Computed values

We ran MACE-MPA-0 (machine-learned potential) on Fe6 Ga1 Ge1 (P4/mmm, No. 123) and found that its bulk modulus is 159 GPa. We ran GFN1-xTB (tight binding) on Ge3 Si3 Sn2 (Amm2, No. 38) and found that its bulk modulus is 72 GPa. When As2 Ga2 In1 N1 (Cm, No. 8) is calculated with r2SCAN meta-GGA, the bulk modulus is 85 GPa. When Ga1 Rh1 Zn2 (P4/mmm, No. 123) is calculated with PET-MAD-S 1.6 (machine-learned potential), the bulk modulus is 129 GPa. We ran HISS on Ni1 Pt2 W1 (I4/mmm, No. 139) and found that its bulk modulus is 327 GPa. When Al4 Cr5 Si1 (P4/mmm, No. 123) is calculated with SevenNet-0 (machine-learned potential), the bulk modulus is 187 GPa. We ran PET-OMAD-S+D3(BJ) (machine-learned potential) on Al1 As3 Ga1 In1 (C222_1, No. 20) and found that its bulk modulus is 66 GPa. We ran DFT (PBEsol) on Ba1 In2 Se1 Te3 (C2, No. 5) and found that its bulk modulus is 25 GPa. We ran PET-OMAD-S+D3(BJ) (machine-learned potential) on Al5 P1 Sb4 (R3m, No. 160) and found that its bulk modulus is 59 GPa. We ran HSE06 hybrid DFT on Ba1 Ga2 Sb1 (P4mm, No. 99) and found that its bulk modulus is 33 GPa. We ran DFT (PBEsol) on Ru3 Sc2 Si3 Ti1 (Amm2, No. 38) and found that its bulk modulus is 184 GPa. We ran PET-OMat-S (machine-learned potential) on Ir1 Pt2 Sn1 (P4/mmm, No. 123) and found that its bulk modulus is 213 GPa. When La1 Nb1 Ru3 Ta1 (I4/mmm, No. 139) is calculated with HSE06 hybrid DFT, the bulk modulus is 178 GPa. When Pd1 Ti5 (P4/mmm, No. 123) is calculated with DFT (PBEsol), the bulk modulus is 130 GPa. When Al1 Br4 Hg2 In1 (Cm, No. 8) is calculated with DFT (PBEsol), the bulk modulus is 10 GPa. We ran DFT (PBEsol) on Ag2 Be1 Se4 Ti1 (I-4, No. 82) and found that its bulk modulus is 65 GPa. When NiAl7 (Fm-3m) is calculated with EAM (force field), the bulk modulus is 91 GPa. We ran PET-OMat-S (machine-learned potential) on SrIrZn2 (R3m) and found that its bulk modulus is 53 GPa. When Cd2 Pt1 (Cmcm, No. 63) is calculated with DFT (PBEsol), the bulk modulus is 127 GPa. We ran DFT (PBEsol) on YScPd2Ga2 (P-3m1) and found that its bulk modulus is 105 GPa. We ran HSE06 hybrid DFT on Ag2 Al1 Ba1 (R-3m, No. 166) and found that its bulk modulus is 41 GPa. We ran DFT (PBEsol) on Li2 Zn3 (P-3m1, No. 164) and found that its bulk modulus is 37 GPa. When B8 Mg1 Ta3 (P6/mmm, No. 191) is calculated with SevenNet-0 (machine-learned potential), the bulk modulus is 279 GPa. When In1 Pt2 Sc1 (P4/mmm, No. 123) is calculated with HSE06 hybrid DFT, the bulk modulus is 155 GPa. When Co1 Ru1 Ta1 Zn1 (F-43m, No. 216) is calculated with DFT (PBEsol), the bulk modulus is 241 GPa. We ran r2SCAN meta-GGA on Al1 Co9 Ga2 (Immm, No. 71) and found that its bulk modulus is 183 GPa. When Cd5 Se3 Te3 Zn1 (P3m1, No. 156) is calculated with DFT (PBEsol), the bulk modulus is 47 GPa. We ran DFT (PBEsol) on Ge1 Mg2 N4 Si1 (I-4, No. 82) and found that its bulk modulus is 167 GPa. When Sc3Co6ZnIn2 (C2/m) is calculated with PET-OMat-S (machine-learned potential), the bulk modulus is 130 GPa. We ran rVV10 on VHf2S3Se3 (P3m1) and found that its bulk modulus is 39 GPa. We ran PET-OMAD-S (machine-learned potential) on Al3 As4 In2 Sb1 (R3m, No. 160) and found that its bulk modulus is 57 GPa. We ran HSE06 hybrid DFT on La1 Pt1 Si1 Sn2 (I4mm, No. 107) and found that its bulk modulus is 95 GPa.